DFT results

compound & space group & case & functional & result \\
\hline
CaHfV2O8 & I-4m2 & (100) surface, 3.5 Å film & DFT-r2SCAN & surface energy 0.73 J/m2 \\
BiCuSrSe3 & P21/m, no. 11 & (010) face, 6.1 Å thick film & HISS+SOC & calculated smallest direct gap 1.154 eV \\
ZrIrGa5 & P4/mmm & Ta substituting for Zr, 1 in 4 & DFT-r2SCAN & density of states within about 0.4 eV of the Fermi level 0.364 states/eV per atom \\
Pd3MgO6 & Cmmm, no. 65 & Au on the Pd site (AuPd) (6-fold site), 1 out of 12 & r²SCAN+D3(BJ)-ATM & calculated gap between filled and empty levels 0.164 eV \\